[hybrid DFT (HSE06)] orthorhombic In₄BSb₅ (Imm2), (001)-plane biaxial strain: -0.5%: volume per atom = 30.8 Å³/atom
[B1WC] AgAsSe (Pnma) (remark: doubtful: the k-points may have missed a band edge, or a crossing of bands): calculated VBM–CBM gap = 0.18 eV
[DFT (PBEsol)] monoclinic GaInY₄N₆ (P2/m): polycrystalline transverse sound velocity = 3.421 km/s, Debye characteristic temperature from elastic data = 482.0 K
[DFT (r2SCAN)] TlMgGaI2Br4 (C2): enthalpy of formation = -1.16 eV atom⁻¹
[rVV10] SnMo2S5Se (Cm): enthalpy of formation = -0.63 eV atom⁻¹
[DFT (PBEsol)] SC16 GaAs (Pa-3), +0.75% biaxial strain in the (111) plane: lowest q = 0 optical phonon frequency ν_opt (minus sign if imaginary) = 60.25 cm⁻¹
[WC] NaLiTa2S4 (P-3m1) (remark: doubtful: it includes the strain energy of another functional's geometry): enthalpy of formation = -1.32 eV atom⁻¹
[hybrid DFT (HSE06)] tetragonal Sc₂HgSe₄ (P4̄2m), with the lattice vectors of HgGa₂Se₄: calculated VBM–CBM gap = 1.52 eV
[DFT (PBEsol)] orthorhombic NbAlO₄ (Cmmm), (100)-plane biaxial strain: +2%: volume per atom = 10.7 Å³/atom
[PET-MAD-S 1.6 (machine-learned potential)] AlTa₂C MAX phase (P6₃/mmc), (112̄0)-plane biaxial strain: -2% (remark: without LO-TO splitting): highest optical phonon frequency at Γ = 643 cm⁻¹
[DFT (PBEsol)] rhombohedral Ga₂In₂AsP₃ (R3m), under 2 GPa: lowest q = 0 optical phonon frequency ν_opt (minus sign if imaginary) = 38.42 cm⁻¹
[DFT-LDA] tetragonal Ir₃Fe (P4/mmm): net magnetization = 0.00 μB per atom
[DFT (PBEsol)] orthorhombic AgLaBaS₂Se (Cmcm) (remark: without LO-TO splitting): highest optical phonon frequency at Γ = 252 cm⁻¹
[PBEsol+D3] Bi2S3 (P21/m), on the lattice of Bi2Se3: calculated VBM–CBM gap = 1.03 eV; vs measured: unstrained Bi2S3 (phase not stated): band gap = 1.3 eV (direct, approximate)
[hybrid DFT (HSE06)] triclinic GaAlIn₂B₂N₆ (P1), under 1.5 GPa: calculated VBM–CBM gap = 2.80 eV
[DFT (r2SCAN)] cubic Sc₆Ca₂O (Fm3̄m): calculated VBM–CBM gap = 0.00 eV
[DFT (PBEsol)] hexagonal NbLiO₂ (P6₃/mmc), ε_[112̄0] = +3%, uniaxial: calculated VBM–CBM gap = 1.35 eV
[OFR2] tetragonal AlMg₆Ge (P4/mmm): DOS within ~0.2 eV of EF = 0.415 states/eV per atom
[DFT (r2SCAN)] CaIn2As2 (R-3m): Hill shear modulus = 33.44 GPa, VRH Young's modulus = 82.85 GPa, C11 = 104.5 GPa, C12 = 25.28 GPa, C13 = 29.68 GPa
[hybrid DFT (HSE06)] tetragonal PdSr₂H₄ (I4/mmm): enthalpy of formation = -0.62 eV atom⁻¹
[r2SCAN-L] tetragonal Mo₂Si (I4/mcm): volume per atom = 14.5 Å³/atom
[hybrid DFT (HSE06)] rhombohedral HfTaC₂ (R3m): volume per atom = 12.0 Å³/atom
[DFT (r2SCAN)] orthorhombic BiInCdMg (Pmmm), ε_[001] = -2.4%, uniaxial: DOS within ~0.2 eV of EF = 0.375 states/eV per atom, Fermi-surface average of vF = 10.13 10⁵ m/s
[OFR2] ThTeF2 (Pmmn), -2.4% uniaxial strain along [001]: calculated VBM–CBM gap = 1.53 eV
[MACE-MPA-0 (machine-learned potential)] Pt4NiAu (P4/mmm): Hill shear modulus = 57.59 GPa, VRH Young's modulus = 158.8 GPa, C11 = 334.1 GPa, C12 = 139.5 GPa, C13 = 188.5 GPa, C33 = 266.5 GPa
[r2SCAN+rVV10] triclinic Ga₄In₂NP₄As (P1), (100)-plane biaxial strain: +1%: energy difference ΔE with respect to the unstrained lattice = 1.996 meV per atom, average in-plane stress (σxx + σyy)/2 (tensile > 0) = 1.557 GPa
[DFT (r2SCAN)] tetragonal AuAsO₄ (I4̄) (remark: doubtful: two programs disagree under PBEsol): enthalpy of formation = -0.78 eV atom⁻¹
[DD-r2SCANH] CaBeSbH (P3m1): calculated VBM–CBM gap = 1.98 eV
[r2SCAN+D3(BJ)] monoclinic Ti₃S₃Se₂Te (Cm): volume per atom = 21.5 Å³/atom
[MACE-MPA-0 (machine-learned potential)] trigonal Ta₃HfC₂N₂ (P3m1): volume per atom = 11.4 Å³/atom
[hybrid DFT (HSE06)] cubic Fe₅Hf (F4̄3m), under 2.5 GPa: volume per atom = 13.6 Å³/atom
[HISS] MgSc4Zr (P4/mmm): DOS within ~0.4 eV of EF = 0.995 states/eV per atom